Formula, System, Theory, Remark, Result
O vacancy near the Al2O3/cation-terminated In0.5Ga0.5As(001) interface, "0.1 Å into the In0.5Ga0.5As from interface 1, the upper cation-terminated (001) face of In0.5Ga0.5As against Al2O3, total charge 0, reaction: the O vacancy + H2 → 2 H on its cations", r²SCAN + transition-state theory with a kT/h prefactor, one path at one site in one model; an end point may not be fully relaxed; not checked against measurements, "decadic logarithm of the forward rate constant in 1/s, corrected for zero-point energy, at 125 °C -11.8; decadic logarithm of the forward rate constant in 1/s, corrected for zero-point energy, at 400 °C -1.5"
oxygen vacancy near the a-Al2O3/a-InGa3Zn2O8 interface, "1.7 Å into the amorphous InGa3Zn2O8 from interface 2, total charge 0, reaction: the O vacancy + H2 → 2 H on its cations", r²SCAN + transition-state theory with a kT/h prefactor, "one path at one site in one model; more than one step, with one saddle converged; not checked against measurements", "decadic logarithm of the forward rate constant in 1/s, corrected for zero-point energy, at 125 °C 0.8; decadic logarithm of the forward rate constant in 1/s, corrected for zero-point energy, at 400 °C 6.0; log10 k_−1 (k_−1 in s⁻¹, reverse step, ZPE-corrected) at 125 °C -0.9; log10 k_−1 (k_−1 in s⁻¹, reverse step, ZPE-corrected) at 400 °C 5.0"
Si dangling bond (Si_2O≡Si•) near the interface of the HfO2/SiO2 stack with Si(001) (model 2), "0.5 Å into the Si from interface 4, the lower (001) face of Si against SiO2, total charge 0, reaction: Si• + H2 → Si-H + H", RPBE + transition-state theory with a kT/h prefactor, "one path at one site in one model; the released atom ends up bonded, not free; the same calculation in HSE06 missed its lab check", "decadic logarithm of the forward rate constant in 1/s, corrected for zero-point energy, at 125 °C 1.5; decadic logarithm of the forward rate constant in 1/s, corrected for zero-point energy, at 400 °C 6.4; log10 k_−1 (k_−1 in s⁻¹, reverse step, ZPE-corrected) at 125 °C 3.5; log10 k_−1 (k_−1 in s⁻¹, reverse step, ZPE-corrected) at 400 °C 7.6"
oxygen vacancy near the a-Al2O3/a-InGaZn4O7 interface, "6.7 Å into the amorphous InGaZn4O7 from interface 2, total charge +2, reaction: H in the O vacancy + H on a nearby anion → the vacancy + H2", r²SCAN + transition-state theory with a kT/h prefactor, one path at one site in one model; may include a change elsewhere in the stack; not checked against measurements, "decadic logarithm of the forward rate constant in 1/s, corrected for zero-point energy, at 125 °C -5.1; decadic logarithm of the forward rate constant in 1/s, corrected for zero-point energy, at 400 °C 2.5; log10 k_−1 (k_−1 in s⁻¹, reverse step, ZPE-corrected) at 125 °C 3.9; log10 k_−1 (k_−1 in s⁻¹, reverse step, ZPE-corrected) at 400 °C 7.8"
SiO2 on Si0.75Ge0.25(001) strained to Si, "Si dangling bond (backed by two Si and one Ge, a centre of the Pb family) near the interface, 0.9 Å into the Si0.75Ge0.25 from interface 1, total charge 0, reaction: Si-H + HCl → Si-Cl + H2", HISS + transition-state theory with a kT/h prefactor, one path at one site in one model; not checked against measurements, "decadic logarithm of the forward rate constant in 1/s, corrected for zero-point energy, at 125 °C 0.1; decadic logarithm of the forward rate constant in 1/s, corrected for zero-point energy, at 400 °C 5.5; log10 k_−1 (k_−1 in s⁻¹, reverse step, ZPE-corrected) at 125 °C -10.4; log10 k_−1 (k_−1 in s⁻¹, reverse step, ZPE-corrected) at 400 °C -0.6"
a regular Zn-O bond near the interface of amorphous HfO2 on amorphous InGaZn4O7, "0.2 Å into the amorphous HfO2 from interface 1, total charge 0, reaction: among the atoms of Zn-O + HF, a step that breaks Zn-O, Zn-O, Hf-O, Hf-F, Hf-O, Hf-O, Hf-F, Hf-O and O-H and forms Ga-O, Hf-O, Hf-O, Hf-O, Hf-F, Hf-F and O-H", RPBE + transition-state theory with a kT/h prefactor, one path at one site in one model; a more direct path may be much lower; not checked against measurements, "decadic logarithm of the forward rate constant in 1/s, corrected for zero-point energy, at 125 °C -9.6; decadic logarithm of the forward rate constant in 1/s, corrected for zero-point energy, at 400 °C -0.2; log10 k_−1 (k_−1 in s⁻¹, reverse step, ZPE-corrected) at 125 °C 0.2; log10 k_−1 (k_−1 in s⁻¹, reverse step, ZPE-corrected) at 400 °C 5.6"
"O vacancy near the interface between monoclinic HfO2(001) and amorphous SiO2, HfO2 on top", "0.5 Å into the monoclinic HfO2 from interface 2, total charge +1, reaction: H in the O vacancy → the vacancy + H on a nearby anion", HSE06 + transition-state theory with a kT/h prefactor, one path at one site in one model; not checked against measurements, "decadic logarithm of the forward rate constant in 1/s, corrected for zero-point energy, at 125 °C -17.7; decadic logarithm of the forward rate constant in 1/s, corrected for zero-point energy, at 400 °C -4.9; log10 k_−1 (k_−1 in s⁻¹, reverse step, ZPE-corrected) at 125 °C 9.1; log10 k_−1 (k_−1 in s⁻¹, reverse step, ZPE-corrected) at 400 °C 10.9"
oxygen vacancy near the a-HfO2/a-In3GaZn2O8 interface, "2.0 Å into the amorphous HfO2 from interface 1, total charge +1, reaction: H in the O vacancy → the vacancy + H on a nearby anion", HSE06 + transition-state theory with a kT/h prefactor, one path at one site in one model; not checked against measurements, "decadic logarithm of the forward rate constant in 1/s, corrected for zero-point energy, at 125 °C -10.9; decadic logarithm of the forward rate constant in 1/s, corrected for zero-point energy, at 400 °C -0.9"